Simulation summary

Formula & Symmetry & Method & Result \\
\hline
RhKRb$_{2}$H$_{6}$ & Fm$\bar{3}$m & r²SCAN shifted to the HSE06 gap & refractive index n (λ → ∞) 1.79; electronic part of the relative permittivity (ε$_{el}$) 3.22; n at 589 nm 1.84; V$_{d}$ 27; photon energy at which the direct absorption coefficient reaches 1 μm⁻¹ 5.12 eV; theoretical onset energy in excess of the band gap E$_{g}$ 0.67 eV \\
AuBaSbTe$_{3}$ & P2$_{1}$/m & r²SCAN+rVV10 shifted to the HSE06 gap & refractive index n (λ → ∞) 3.69; electronic part of the relative permittivity (ε$_{el}$) 13.6; n at 589 nm 4.96; optical birefringence (λ → ∞) 0.303; Δn(589 nm) 1.059; photon energy at which the direct absorption coefficient reaches 1 μm⁻¹ 1.34 eV \\
Pu$_{2}$LaTl$_{3}$S$_{6}$ & C2/m & r²SCAN+rVV10 shifted to the HSE06 gap & refractive index n (λ → ∞) 2.45; electronic part of the relative permittivity (ε$_{el}$) 6.01; n at 589 nm 2.58; optical birefringence (λ → ∞) 0.067; Δn(589 nm) 0.107; photon energy at which the direct absorption coefficient reaches 1 μm⁻¹ 2.73 eV \\
zirconium dichloride & P$\bar{1}$ & r²SCAN+rVV10 shifted to the HSE06 gap & refractive index n (λ → ∞) 2.89; electronic part of the relative permittivity (ε$_{el}$) 8.36; n at 589 nm 2.83; optical birefringence (λ → ∞) 0.553; Δn(589 nm) 0.956; photon energy at which the direct absorption coefficient reaches 1 μm⁻¹ 1.02 eV \\
Cr$_{3}$NiO$_{6}$ & R3 & r²SCAN+U shifted to the HSE06 gap & refractive index n (λ → ∞) 2.73; electronic part of the relative permittivity (ε$_{el}$) 7.44; n at 589 nm 2.62; optical birefringence (λ → ∞) 0.328; Δn(589 nm) 0.962; photon energy at which the direct absorption coefficient reaches 1 μm⁻¹ 1.62 eV \\
HfS$_{2}$Br$_{2}$ & P$\bar{1}$ & r²SCAN+rVV10 shifted to the HSE06 gap & refractive index n (λ → ∞) 2.26; electronic part of the relative permittivity (ε$_{el}$) 5.11; n at 589 nm 2.37; optical birefringence (λ → ∞) 0.089; Δn(589 nm) 0.098; photon energy at which the direct absorption coefficient reaches 1 μm⁻¹ 2.63 eV \\
Ta$_{2}$SrLi$_{2}$O$_{7}$ & Cmcm & r²SCAN shifted to the HSE06 gap & refractive index n (λ → ∞) 2.00; electronic part of the relative permittivity (ε$_{el}$) 4.02; n at 589 nm 2.05; optical birefringence (λ → ∞) 0.034; Δn(589 nm) 0.030; V$_{d}$ 31 \\
HgZnSe2 & Cm & r²SCAN+rVV10 shifted to the HSE06 gap & refractive index n (λ → ∞) 2.85; electronic part of the relative permittivity (ε$_{el}$) 8.12; n at 589 nm 2.99; optical birefringence (λ → ∞) 0.049; Δn(589 nm) 0.087; photon energy at which the direct absorption coefficient reaches 1 μm⁻¹ 0.99 eV \\
osmium oxide tetrafluoride & P2$_{1}$2$_{1}$2$_{1}$ & r²SCAN+rVV10 shifted to the HSE06 gap & refractive index n (λ → ∞) 1.87; electronic part of the relative permittivity (ε$_{el}$) 3.49; n at 589 nm 1.95; optical birefringence (λ → ∞) 0.229; Δn(589 nm) 0.216; photon energy at which the direct absorption coefficient reaches 1 μm⁻¹ 2.61 eV \\
CeH2I3 & P-1, No. 2 & r²SCAN+rVV10 shifted to the HSE06 gap & refractive index n (λ → ∞) 1.84; electronic part of the relative permittivity (ε$_{el}$) 3.37; n at 589 nm 1.89; optical birefringence (λ → ∞) 0.110; Δn(589 nm) 0.133; V$_{d}$ 20 \\
RuO4 & P-43n & r²SCAN+rVV10 shifted to the HSE06 gap & refractive index n (λ → ∞) 2.33; electronic part of the relative permittivity (ε$_{el}$) 5.44; n at 589 nm 2.49; V$_{d}$ 11; photon energy at which the direct absorption coefficient reaches 1 μm⁻¹ 3.63 eV; theoretical onset energy in excess of the band gap E$_{g}$ 0.07 eV \\
Pr$_{2}$SiO$_{4}$CN$_{2}$ & P$\bar{1}$ & r²SCAN shifted to the HSE06 gap & refractive index n (λ → ∞) 1.92; electronic part of the relative permittivity (ε$_{el}$) 3.69; n at 589 nm 1.96; optical birefringence (λ → ∞) 0.287; Δn(589 nm) 0.315; V$_{d}$ 37 \\
dichromium pentoxide & P2$_{1}$2$_{1}$2$_{1}$ & r²SCAN+U shifted to the HSE06 gap & refractive index n (λ → ∞) 2.49; electronic part of the relative permittivity (ε$_{el}$) 6.22; n at 589 nm 3.22; optical birefringence (λ → ∞) 0.334; Δn(589 nm) 1.397; photon energy at which the direct absorption coefficient reaches 1 μm⁻¹ 1.93 eV \\
Ca2TeI2 & R-3m & r²SCAN+rVV10 shifted to the HSE06 gap & refractive index n (λ → ∞) 2.11; electronic part of the relative permittivity (ε$_{el}$) 4.44; n at 589 nm 2.20; optical birefringence (λ → ∞) 0.023; Δn(589 nm) 0.032; V$_{d}$ 16 \\
AuSbSe & Pca21 & r²SCAN+rVV10 shifted to the HSE06 gap & refractive index n (λ → ∞) 4.16; electronic part of the relative permittivity (ε$_{el}$) 17.3; n at 589 nm 4.53; optical birefringence (λ → ∞) 0.847; Δn(589 nm) 1.985; photon energy at which the direct absorption coefficient reaches 1 μm⁻¹ 0.90 eV \\
C$_{12}$H$_{6}$Cl$_{4}$ & C2/c & r²SCAN+rVV10 shifted to the HSE06 gap & refractive index n (λ → ∞) 1.85; electronic part of the relative permittivity (ε$_{el}$) 3.44; n at 589 nm 1.91; optical birefringence (λ → ∞) 0.376; Δn(589 nm) 0.424; V$_{d}$ 20 \\